Simulation summary

Q: What does DFT (PBEsol) give for Ta₃WN₄ [Imm2, no. 44] (ε_biax = +2% in the (010) plane, all other strains zero)?
A: The density of states within about 0.2 eV of the Fermi level is 0.293 states/eV per atom, the energy relative to the unstrained cell is 21.62 meV/atom and the mean in-plane stress, positive in tension is 15.91 GPa.

Task: estimate the r2SCAN meta-GGA result for Ta5NbSb2 [P-4m2] (+2% biaxial strain in the (001) plane).
Answer: density of states within about 0.2 eV of the Fermi level 0.371 states/eV per atom, energy relative to the unstrained cell 18.52 meV/atom and mean in-plane stress, positive in tension 7.851 GPa

Task: estimate the DFT-LDA result for HfMoCSi [R3m, no. 160].
Answer: density of states within about 0.2 eV of the Fermi level 0.362 states/eV per atom and mean Fermi velocity 3.346 10⁵ m/s

Task: estimate the DFT (PBEsol) result for costibite CoSbS [Pmn21].
Answer: density of states within about 0.2 eV of the Fermi level 0.173 states/eV per atom

Q: What does r2SCAN+rVV10 give for rock-salt yttrium monobismuthide?
A: The density of states within about 0.2 eV of the Fermi level is 0.116 states/eV per atom, the shear modulus (Hill average) is 37.20 GPa, the Young's modulus (Hill average) is 92.62 GPa, the elastic constant C11 is 146.0 GPa, the elastic constant C12 is 17.82 GPa and the elastic constant C44 is 25.42 GPa.

Task: estimate the DFT (PBE) result for B1 hafnium mononitride.
Answer: density of states within about 0.2 eV of the Fermi level 0.314 states/eV per atom and mean Fermi velocity 10.65 10⁵ m/s

Task: estimate the DFT (PBEsol) result for MnRhNiSn [F4̄3m, no. 216] (at 15 GPa).
Answer: density of states within about 0.2 eV of the Fermi level 0.707 states/eV per atom, mean Fermi velocity 4.050 10⁵ m/s, spin polarisation near the Fermi level -30.91 % and largest spin moment on one atom 3.462 μB

Task: estimate the DFT (PBEsol) result for a nanosheet of BaSiCS.
Answer: density of states within about 0.2 eV of the Fermi level 0.208 states/eV per atom